We ran GGA-PBEsol on wurtzite GaSb (P63mc) (-1.2% uniaxial strain along [11-20]) and found that its a-axis length is 4.308 Å, its lattice parameter c is 7.113 Å, its density ρ is 5.609 g/cm3, its average nearest-neighbor distance is 2.634 Å, its d_min(Sb–first shell) is 2.634 Å and its distance from Sb to its farthest first-shell neighbor is 2.653 Å. Measurements on unstrained GaSb (F-43m) find a density of 5.619 g/cm³ (single crystal, 293 K).
We ran GGA-PBE on AuAg2In (P3m1) ((11-20) in-plane biaxial strain of +2.4%) and found that its a-axis length is 3.116 Å, its lattice parameter c is 9.656 Å, its density ρ is 11.13 g/cm3, its average nearest-neighbor distance is 2.931 Å, its distance from In to its farthest first-shell neighbor is 3.116 Å and its strain component in the direction normal to (11-20) is -3.477 %.
We ran GGA-PBEsol on CaLa2HfZn4 (R-3m) (uniaxial strain ∥ [0001]: -1%) and found that its a-axis length is 5.040 Å, its lattice parameter c is 24.54 Å, its density ρ is 6.994 g/cm3, its average nearest-neighbor distance is 2.954 Å, its d_min(Ca–first shell) is 3.162 Å and its distance from Ca to its farthest first-shell neighbor is 3.550 Å.
When ZnSiO3 (Ibam) is calculated with GGA-PBEsol, the a-axis length is 9.373 Å, the cell length b is 10.95 Å, the lattice parameter c is 5.514 Å, the density ρ is 3.321 g/cm3, the average nearest-neighbor distance is 1.697 Å and the d_min(O–first shell) is 1.635 Å. In experiments on ZnSiO3 (ilmenite, R-3), the density is 5.253 g/cm³ (X-ray density, powder X-ray diffraction).
When AlB2-type HfB2 (P6/mmm) is calculated with GGA-PBE, the a-axis length is 3.143 Å, the lattice parameter c is 3.487 Å, the density ρ is 11.14 g/cm3 and the average nearest-neighbor distance is 2.049 Å. As measured, it has a = 3.142, c = 3.474 Å (C32, Hf-rich) and a density of 11.2 g/cm³ (AlB2 type, X-ray density).
We ran PBE+D3(BJ) on ordered Hf0.5Zr0.5Cl4 (P2) and found that its a-axis length is 6.192 Å, its cell length b is 7.371 Å, its lattice parameter c is 6.308 Å, its density ρ is 3.370 g/cm3, its average nearest-neighbor distance is 2.388 Å and its ∠(a, c) of the conventional cell is 108.8 deg.
When ordered Sn0.4Si0.1Ge0.5 (Imm2) is calculated with r²SCAN, the a-axis length is 4.246 Å, the cell length b is 4.251 Å, the lattice parameter c is 30.20 Å, the density ρ is 5.276 g/cm3, the average nearest-neighbor distance is 2.568 Å and the d_min(Sn–first shell) is 2.603 Å.
When TaWSe3Te (P3m1) is calculated with rVV10, the a-axis length is 3.486 Å, the lattice parameter c is 13.32 Å, the density ρ is 8.641 g/cm3 and the average nearest-neighbor distance is 2.639 Å.
When InAl2N3 (P3m1) is calculated with GGA-PBEsol, the a-axis length is 3.244 Å, the lattice parameter c is 15.88 Å, the density ρ is 4.837 g/cm3, the average nearest-neighbor distance is 1.939 Å, the d_min(Al–first shell) is 1.875 Å and the distance from Al to its farthest first-shell neighbor is 1.955 Å.
When SrNbNi4O8 (P4/m) is calculated with PBE+U, the a-axis length is 6.348 Å and the lattice parameter c is 4.163 Å.
When Sn3ZnO4 (Pmm2) ((001) in-plane biaxial strain of -0.75%) is calculated with PBE+D3(BJ), the a-axis length is 3.789 Å, the cell length b is 7.715 Å, the lattice parameter c is 4.697 Å, the density ρ is 5.872 g/cm3, the average nearest-neighbor distance is 2.119 Å and the d_min(O–first shell) is 1.992 Å.
We ran GGA-PBEsol on Ag6ZnSn (Pmm2) ((100) in-plane biaxial strain of +1.2%) and found that its a-axis length is 4.619 Å, its cell length b is 5.898 Å, its lattice parameter c is 5.072 Å, its density ρ is 9.992 g/cm3, its average nearest-neighbor distance is 2.852 Å and its d_min(Ag–first shell) is 2.828 Å.